Simulation summary

r2SCAN predicts that ordered Sn0.5Ge0.25Si0.25 [I-42d, tetragonal] has a lattice parameter along the a axis of 6.072 Å, a c of 12.14 Å, a ρ_calc of 5.017 g cm⁻³, a mean NN distance of 2.619 Å and a mean bond length at the Ge site for 4-fold coordination of 2.650 Å.